HISS gives the (010) Pb3S2Te surface (C2/c) (19.5 Å slab) an ionization energy of 5.06 eV.

r²SCAN+D3(BJ) gives a two-dimensional crystal of Zr3TiSe8 (R-3m) (2 layers thick) an ionization energy of 5.79 eV.

DFT-LDA predicts that a two-dimensional crystal of MgCd2Cl6 (C2/m) (3 layers thick) has an ionization energy of 8.07 eV.

HSE06 hybrid DFT gives a thin (010)-oriented layer of Cs2HOCl (thickness ≈ 9 Å, indices referred to the ordered cell) an ionization energy of 5.64 eV.

DFT-LDA gives the (11-20) Li2Ba2PSb surface (P-6m2) (7.0 Å slab) an ionization energy of 3.10 eV.

r²SCAN+D3(BJ) predicts that a two-dimensional crystal of AgSCO3F3 (R-3) (1-layer) has an ionization energy of 7.04 eV.

DFT (PBEsol) gives the (100) Ca4ZnO5 surface (I4) (11.0 Å slab) an ionization energy of 4.09 eV.

r2SCAN meta-GGA gives the (0001) NiSe surface (P6_3/m) (3.7 Å slab) an ionization energy of 5.23 eV.

HSE06+D3 predicts that a two-dimensional crystal of AuInTe2 (Pccm) (1-layer) has an ionization energy of 6.14 eV.

r2SCAN meta-GGA predicts that the (010) BaSnS3 surface (Pnma) (3.9 Å slab) has an ionization energy of 6.60 eV.

HISS predicts that a two-dimensional crystal of SnZnSe2 (P6_3mc) (3 layers thick) (remark: doubtful) has an ionization energy of 7.03 eV.

DFT (PBEsol) gives the (11-20) Al3BN2P2 surface (P3m1) (8.2 Å slab) an ionization energy of 4.90 eV.